Within HSE06 hybrid DFT, a magnesium-on-aluminum substitution neighboring a magnesium-on-aluminum substitution (MgAl–MgAl) in sapphire (Al₂O₃) (charge 0, spin 1, about Ci symmetry, nucleus: O with 2 Al at 1.84 to 1.96 Å and 2 Mg at 2.01 to 2.25 Å, with the most spin, mean of 2 alike) is found to have a ¹⁷O isotropic hyperfine coupling constant of -21.4 MHz, an electron–nuclear dipolar coupling constant T for ¹⁷O (A∥ = A_iso + 2T) of -56.1 MHz, a ¹⁷O quadrupolar coupling constant CQ of -13.0 MHz, an electric field gradient asymmetry parameter of 0.08, a N↑ − N↓ in the atom's Voronoi cell of 0.724 electrons and a spin-up minus spin-down s occupation in the atom's PAW sphere of 0.011 electrons.
A tantalum-on-zirconium substitution (TaZr) in baddeleyite (ZrO₂) (charge 0, spin 1/2, about C1 symmetry, nucleus: O with 1 Ta at 2.12 Å and 3 Zr at 2.16 to 2.27 Å, 2.12 Å from the atom with the most spin) was studied in r2SCAN on HSE06 geometries (remark: in a test radical the isotropic part was over 25% off the all-electron value), where its ¹⁷O isotropic hyperfine coupling constant equals -1.75 MHz and its electron–nuclear dipolar coupling constant T for ¹⁷O (A∥ = A_iso + 2T) equals -2.81 MHz.
A titanium-on-hafnium substitution (TiHf) in polar orthorhombic HfO₂ (Pca2₁, orthorhombic) (charge +1, spin 1/2, about C1 symmetry, nucleus: O with 3 Hf at 2.05 to 2.16 Å, 2.73 Å from the atom with the most spin) was studied in PBEsol on HSE06 geometries (remark: a lower, rearranged state exists; the electron may be partly the host's own), where its ¹⁷O isotropic hyperfine coupling constant equals -4.34 MHz, its electron–nuclear dipolar coupling constant T for ¹⁷O (A∥ = A_iso + 2T) equals -9.88 MHz, its ¹⁷O quadrupolar coupling constant CQ equals 0.77 MHz and its N↑ − N↓ in the atom's Voronoi cell equals 0.062 electrons.
Within HSE06 hybrid DFT, an iron-on-hafnium substitution (FeHf) in hafnon (HfSiO₄) (charge -1, spin 5/2, about D2d symmetry, nucleus: O with 1 Si at 1.63 Å and 2 Hf at 2.12 to 2.27 Å, 4.49 Å from the atom with the most spin, mean of 4 alike) is found to have a ¹⁷O isotropic hyperfine coupling constant of -0.41 MHz, an electron–nuclear dipolar coupling constant T for ¹⁷O (A∥ = A_iso + 2T) of -0.25 MHz, a ¹⁷O quadrupolar coupling constant CQ of -2.92 MHz, an electric field gradient asymmetry parameter of 0.87, a N↑ − N↓ in the atom's Voronoi cell of 0.005 electrons and a p-projected spin magnetization within the atom's PAW sphere of 0.004 electrons.
Within PBEsol on HSE06 geometries, hydrogen at an interstitial site neighboring hydrogen at an interstitial site (Hᵢ–Hᵢ) in zircon (ZrSiO₄) (charge +1, spin 1/2, about C1 symmetry, nucleus: O with 1 Si at 1.62 Å and 2 Zr at 2.22 to 2.25 Å, 2.25 Å from the atom with the most spin) (remark: this charge is never the stable one) is found to have a ¹⁷O isotropic hyperfine coupling constant of 4.83 MHz, an electron–nuclear dipolar coupling constant T for ¹⁷O (A∥ = A_iso + 2T) of -1.27 MHz, a ¹⁷O quadrupolar coupling constant CQ of 2.68 MHz and a N↑ − N↓ in the atom's Voronoi cell of 0.025 electrons.
Within HSE06 hybrid DFT, a cobalt-on-hafnium substitution (CoHf) in Hf1 O4 Zr1 (Pc, monoclinic) (polar orthorhombic phase, Hf and Zr in alternate (001) planes, charge -3, spin 1, about C1 symmetry, nucleus: O with 2 Zr at 1.97 to 2.04 Å, 1 Co at 2.02 Å and 1 Hf at 2.88 Å, 2.02 Å from the atom with the most spin) is found to have a ¹⁷O isotropic hyperfine coupling constant of -11.2 MHz, an electron–nuclear dipolar coupling constant T for ¹⁷O (A∥ = A_iso + 2T) of -2.19 MHz, a N↑ − N↓ in the atom's Voronoi cell of 0.006 electrons, a spin-up minus spin-down s occupation in the atom's PAW sphere of 0.002 electrons and a p-projected spin magnetization within the atom's PAW sphere of 0.013 electrons.
Within PBEsol on HSE06 geometries, an aluminum-on-silicon substitution neighboring sodium at an interstitial site (Al_{Si}–Naᵢ) in α-quartz SiO₂ (P3₂21, trigonal) (charge -1, spin 1/2, about C1 symmetry, nucleus: O with 2 Si at 1.60 to 1.61 Å, 3.83 Å from the atom with the most spin) (remark: this charge is never the stable one) is found to have a ¹⁷O isotropic hyperfine coupling constant of -16.5 MHz, an electron–nuclear dipolar coupling constant T for ¹⁷O (A∥ = A_iso + 2T) of -0.72 MHz, a ¹⁷O quadrupolar coupling constant CQ of -5.09 MHz and a N↑ − N↓ in the atom's Voronoi cell of 0.028 electrons.
Ga on Sn's site next to Sb on Sn's site in rutile SnO2 (P42/mnm) (charge +1, spin 1/2, about Cs symmetry, nucleus: O with 1 Ga at 2.16 Å and 2 Sn at 2.18 to 2.21 Å, with the most spin) was studied in r2SCAN on HSE06 geometries (remark: in a test radical the isotropic part was over 25% off the all-electron value), where its ¹⁷O isotropic hyperfine coupling constant equals -83.9 MHz and its electron–nuclear dipolar coupling constant T for ¹⁷O (A∥ = A_iso + 2T) equals -105 MHz.
Within DD-PBE0 on HSE06 geometries, Ga on Mg's site next to Li on Mg's site in MgO (Fm-3m) (charge +1, spin 1/2, about Cs symmetry, nucleus: O with 5 Mg at 2.14 to 2.22 Å and 1 Li at 2.31 Å, with the most spin) (remark: HSE06, which gave the structure, may spread the hole too far) is found to have a ¹⁷O isotropic hyperfine coupling constant of -44.1 MHz, an electron–nuclear dipolar coupling constant T for ¹⁷O (A∥ = A_iso + 2T) of -117 MHz, a ¹⁷O quadrupolar coupling constant CQ of -15.3 MHz and a N↑ − N↓ in the atom's Voronoi cell of 0.776 electrons.
Within r2SCAN on HSE06 geometries, an aluminum-on-germanium substitution neighboring a silicon-on-germanium substitution (AlGe–SiGe) in argutite (GeO₂) (charge 0, spin 1/2, about Cs symmetry, nucleus: O with 1 Si at 1.78 Å and 2 Ge at 1.90 to 1.95 Å, 2.54 Å from the atom with the most spin, mean of 2 alike) (remark: in a test radical the isotropic part was over 25% off the all-electron value) is found to have a ¹⁷O isotropic hyperfine coupling constant of -4.94 MHz and an electron–nuclear dipolar coupling constant T for ¹⁷O (A∥ = A_iso + 2T) of -7.24 MHz.
Within DD-PBE0 on HSE06 geometries, a technetium-on-indium substitution (TcIn) in bixbyite In₂O₃ (Ia3̄, cubic) (charge +3, spin 1/2, on the In site with 6 O at a mean 2.19 Å, about C2 symmetry, nucleus: O with 4 In at 2.12 to 2.24 Å, 4.2 Å from the atom with the most spin, mean of 2 alike) is found to have a ¹⁷O isotropic hyperfine coupling constant of -3.27 MHz, an electron–nuclear dipolar coupling constant T for ¹⁷O (A∥ = A_iso + 2T) of -1.38 MHz, a ¹⁷O quadrupolar coupling constant CQ of -1.27 MHz and a N↑ − N↓ in the atom's Voronoi cell of 0.007 electrons.
Within HSE06 hybrid DFT, an aluminum-on-gallium substitution neighboring a zinc-on-gallium substitution (AlGa–ZnGa) in monoclinic Ga₂O₃ (charge +1, spin 1, on the Ga site with 4 O at a mean 1.84 Å and the Ga site with 6 O at a mean 2.00 Å, about C1 symmetry, nucleus: O with 3 Ga at 1.86 to 2.01 Å, 2.41 Å from the atom with the most spin) is found to have a ¹⁷O isotropic hyperfine coupling constant of -23.6 MHz, an electron–nuclear dipolar coupling constant T for ¹⁷O (A∥ = A_iso + 2T) of -18.1 MHz, a ¹⁷O quadrupolar coupling constant CQ of 1.67 MHz, an electric field gradient asymmetry parameter of 0.08, a N↑ − N↓ in the atom's Voronoi cell of 0.211 electrons and a spin-up minus spin-down s occupation in the atom's PAW sphere of 0.007 electrons.
A lithium-on-zinc substitution neighboring the zinc vacancy (LiZn–VZn) in wurtzite ZnO (charge -1, spin 1, about C1 symmetry, nucleus: O with 3 Zn at 2.00 to 2.02 Å, 3.68 Å from the atom with the most spin) was studied in DD-PBE0 on HSE06 geometries, where its ¹⁷O isotropic hyperfine coupling constant equals -26.2 MHz, its electron–nuclear dipolar coupling constant T for ¹⁷O (A∥ = A_iso + 2T) equals -62.2 MHz, its ¹⁷O quadrupolar coupling constant CQ equals -12.9 MHz and its N↑ − N↓ in the atom's Voronoi cell equals 0.841 electrons.
Within PBEsol on HSE06 geometries, a rhenium-on-gallium substitution (ReGa) in Ga1 In1 O4 Zn1 (P2/m, monoclinic) (Ga and Zn ordered in rows, charge +2, spin 1, about Cs symmetry, nucleus: O with 1 Re at 1.86 Å, 1 Ga at 1.99 Å and 1 Zn at 2.11 Å, 1.86 Å from the atom with the most spin, mean of 2 alike) is found to have a ¹⁷O isotropic hyperfine coupling constant of -2.17 MHz, an electron–nuclear dipolar coupling constant T for ¹⁷O (A∥ = A_iso + 2T) of -9.17 MHz, a ¹⁷O quadrupolar coupling constant CQ of 5.77 MHz and a N↑ − N↓ in the atom's Voronoi cell of 0.120 electrons.
Within r2SCAN on HSE06 geometries, Ca on Y's site next to Ge on Y's site in cubic Y2O3 (Ia-3) (charge +2, spin 1, on the Y site with 6 O at a mean 2.28 Å and the Y site with 6 O at a mean 2.28 Å, about C1 symmetry, nucleus: O with 4 Y at 2.21 to 2.37 Å, 6.49 Å from the atom with the most spin) (remark: in a test radical the isotropic part was over 25% off the all-electron value) is found to have a ¹⁷O isotropic hyperfine coupling constant of -11.1 MHz and an electron–nuclear dipolar coupling constant T for ¹⁷O (A∥ = A_iso + 2T) of -9.96 MHz.
Ni on Ti's site in rutile TiO2 (P42/mnm) (charge +2, spin 1, about Cs symmetry, nucleus: O with 1 Ni at 1.87 Å and 2 Ti at 1.93 to 2.10 Å, 2.6 Å from the atom with the most spin) was studied in r2SCAN on HSE06 geometries (remark: a lower, rearranged state exists; the ground state is unsure; in a test radical the isotropic part was over 25% off the all-electron value), where its ¹⁷O isotropic hyperfine coupling constant equals -5.79 MHz and its electron–nuclear dipolar coupling constant T for ¹⁷O (A∥ = A_iso + 2T) equals 2.89 MHz.